Calculated properties

- fluorinated α-Al2O3(0001), with 15.3 F per nm², ligand transfer F* + AlCl(CH3)2 → Cl* + AlF(CH3)2, which hands Cl to a top Al atom (originally bonded to 3 O and 3 F; already with 1 Cl in place of as many F), 1.37 nm² cell: RPBE//r2SCAN+rVV10 (remark: not checked against measurements; a surface atom is also pulled from its site) reaction energy with products still adsorbed, relative to the separated reactants 0.67 eV
- HfCp2Me2 adsorbed on β-Si3N4(0001) with 6.0 F and 6.0 NH per nm², coverage 0.67 per nm², reacted: split into HfC11H13F (with F from the surface, unbound) and CH3 (on Si), 1 Hf-C bond opened: rev-vdW-DF2//r2SCAN+rVV10 (remark: not checked against measurements; other products may be lower) reactive adsorption energy relative to the gas-phase molecule (negative = exothermic) -1.41 eV
- loss of one O atom from adsorbed MoO2Br2 to the Mo(110) surface, leaving MoOBr2* and O*, at a bromine precoverage of 3.6 atoms per nm², supercell area of 1.12 nm²: optB88-vdW//rev-vdW-DF2 (remark: the same calculation in rev-vdW-DF2 missed its lab check on clean surfaces' barriers; the layer rearranges into a higher form than its reference, and a lower one may exist; it may split as it lands) activation energy from the adsorbed reactant 0.66 eV
- CH4 on the OH/H-terminated Si0.5Ge0.5(100) surface (OH on each dimer's Si, H on its Ge, on alternate sides of the row), associative (non-dissociative) adsorption at 0.82 nm⁻²: r2SCAN+rVV10 (remark: one random arrangement of the alloy) shortest adsorbate-surface C(ads)···H(surf) contact (non-bonded) 2.26 Å, largest C-H bond length change, adsorbed minus free molecule 0.004 Å
- interstitial H in amorphous In-Ga-Zn oxide (In:Ga:Zn = 2:1:2), mean over samples: r2SCAN + transition-state theory (remark: a learned potential made the glass; the activation energy is too high, to judge by measurements) log10 diffusion coefficient (cm²/s) of the defect with charge +1 at T = 100 °C -18.0, log10 diffusion coefficient (cm²/s) of the defect with charge +1 at T = 200 °C -14.5, log10 diffusion coefficient (cm²/s) of the defect with charge +1 at T = 300 °C -12.3, log10 diffusion coefficient (cm²/s) of the defect with charge +1 at T = 400 °C -10.7
- dissociation step CHNH2(a) → NH2(a) + CH(a) on the Si-terminated (10-11) slab of hexagonal MoSi2: optB88-vdW//rev-vdW-DF2 (remark: not checked against measurements) surface reaction energy ΔE, each adsorbate in its own cell -1.13 eV
- single Mn atom adsorbed on unsupported monolayer h-BN with an O-substituted B vacancy (3 rim sites occupied by O), transition state for permeation through the layer: r2SCAN+rVV10 distance from the sheet's mid-plane 0.00 Å, net Bader charge of Mn 1.11 e, Hirshfeld spin moment of Mn 3.25 μB, total spin magnetic moment 3 μB, shortest Mn-O distance 1.87 Å, shortest Mn-B distance 2.07 Å
- Ru(0001), with a quarter layer of O in hcp hollows (2×2), surface Ru atom (bonded to O and 9 Ru, and to Cl of the adsorbate; 1.1 Å below the adsorbate-free surface's top heavy atom; one of 2 alike) beside the adsorbed product of the step MoO2Cl2 → MoO2Cl* + Cl*, coverage 0.99 per nm²: RPBE ΔSCF on r2SCAN+rVV10 geometries (remark: its lab check passed, but had no case like this; the product may have lower forms) binding energy E_b of the ruthenium 3d5/2 level with respect to the Fermi energy after calibration to one experimental line 280.08 eV, Ru 3d5/2 core-level shift with respect to the substrate line 0.08 eV
- Pt5InAs (P4/mmm): r²SCAN cell length a 4.021 Å, cell length c 7.104 Å; vs experiment: a = 3.997, c = 7.055 Å (tetragonal)
- perovskite polymorph of CaTiO3, (001) film clamped to the lattice of SrRuO3, space group Pmn21, pseudocubic axes a ≤ b: PBEsol (remark: the same calculation in PBEsol on the r2SCAN+rVV10 structure missed its lab check) clamped-ion permittivity ε_∞,a 5.62, optical dielectric constant along the b axis 5.62, ε_∞ (E ∥ c) 6.00
- H3O⁺-promoted hydrolysis of the Si–N bond of the Si3N4 model cluster Si(OH)3-NHSiF3 in water, 3 additional explicit H₂O, etchant at 1 mol L⁻¹, associative reaction path: r2SCAN-D4/SMD//B3LYP-D4 (remark: this method missed its lab check; probably too high, as the hydronium must stay beside the bond; ωB97M-V's Si-N barriers are far below those from measured etch rates) maximum Gibbs energy rise from the reactants or any minimum to a later transition state at 25 °C 77.6 kJ/mol, log10(k_Eyring/s⁻¹) per bond at 25 °C with 1 mol/L etchant -0.8
- the gas-phase dissociative ionization e⁻ + TaO2F → TaO2⁺ + F + 2 e⁻: ωB97M-V//ωB97X-D3(BJ) (remark: not checked against measurements) reaction threshold energy from thermochemistry at 0 K 14.65 eV